DFT results

[DFT-PBEsol] AgGe2Te3 (#12), ordered variant in C2/m: enthalpy of formation = -0.08 eV per atom
[DFT (LDA)] LuAu2Sn (#225) (remark: doubtful: it includes the strain energy of another functional's geometry): enthalpy of formation = -0.66 eV per atom
[rMS-RPBEl] Sc2Ni6B (#225) (remark: doubtful: it includes the strain energy of another functional's geometry): enthalpy of formation = -0.47 eV per atom
[DFT (LDA)] C10H8Br2F2Sb2Pt (#2) (remark: doubtful: it includes the strain energy of another functional's geometry): enthalpy of formation = -0.02 eV per atom
[DFT-PBEsol] YCdAl (#194): enthalpy of formation = -0.42 eV per atom
[PET-MAD-S 1.6 (machine-learned potential)] Mg3Hg4Se7 (#160): enthalpy of formation = -0.77 eV per atom
[DFT (LDA)] TaRe3Se6Te2 (#187) (remark: doubtful: it includes the strain energy of another functional's geometry): enthalpy of formation = -0.13 eV per atom
[DFT-HSE06] CrAs2S4 (#2) (remark: doubtful: it includes the strain energy of another functional's geometry): enthalpy of formation = -0.22 eV per atom
[BEEF-vdW] Sc5Mn4Pd (#123) (remark: doubtful: it includes the strain energy of another functional's geometry): enthalpy of formation = -0.13 eV per atom
[BEEF-vdW] Rb3SbTe4 (#217): enthalpy of formation = -0.71 eV per atom
[MACE-MPA-0 (machine-learned potential)] In2AsAl2P5 (#119) (remark: doubtful: it relaxed to a cell whose proportions differ from the given one's by over 8%): enthalpy of formation = -0.24 eV per atom
[rSCAN] CaZrNb2O8 (#119): enthalpy of formation = -3.18 eV per atom
[DFT-PBEsol] Co5Fe3 (Cmmm): enthalpy of formation = 0.01 eV per atom
[WC] Ti4MoAl3 (P4/mmm) (remark: doubtful: it includes the strain energy of another functional's geometry): enthalpy of formation = -0.34 eV per atom
[LAK] ordered Hg0.6Cd0.4S (#160) (remark: doubtful: it includes the strain energy of another functional's geometry): enthalpy of formation = -0.27 eV per atom
[SevenNet-l3i5 (machine-learned potential)] PtB (R-3m) (remark: doubtful: it includes the strain energy of another functional's geometry): enthalpy of formation = -0.18 eV per atom